Computed values

Mo2Ru4Si3Ti3 (I4/mmm); WC; density of states within about 0.4 eV of the Fermi level 0.543 states/eV per atom
AuGe2PdSr (F222); vdW-DF; density of states within about 0.4 eV of the Fermi level 0.441 states/eV per atom
OY2 (Fddd); r2SCAN; density of states within about 0.4 eV of the Fermi level 0.591 states/eV per atom; highest zone-centre vibration of the computed cell 345.8 cm⁻¹
Cu2O4Si (I-42d); r2SCAN; density of states within about 0.4 eV of the Fermi level 0.379 states/eV per atom; spin polarisation near the Fermi level -81.44 %; largest spin moment on one atom 0.698 μB